First-principles data

* monoclinic hafnium(IV) oxide (space group P21/c, no. 14), complex of an interstitial N atom and Ti replacing Hf, charge +2, spin 1/2, about C1 symmetry, nucleus: Hf with 7 O at 2.03 to 2.29 Å and 1 N at 2.93 Å, 2.93 Å from the atom with the most spin: HSE06 spin density integrated over the atom's Voronoi cell 0.006 electrons, l = 1 component of the spin population in the atom's PAW sphere 0.001 electrons, atomic d spin population ρ_d (PAW sphere) 0.004 electrons
* low quartz (silicon(IV) oxide), complex of Sn replacing Si and P replacing Si, net spin 1 μB at charge 0 and 0 μB at charge -1, in a metastable form at charge 0: HSE06 (remark: one vibration describes it poorly; such barriers missed their lab check, and real ones can be far lower) classical electron capture barrier at charge 0 from the configuration coordinate diagram 0.35 eV, electron capture barrier from Marcus theory (initial charge state 0) 0.16 eV, nonradiative hole capture barrier in the Marcus approximation, charge state -1 before capture 1.62 eV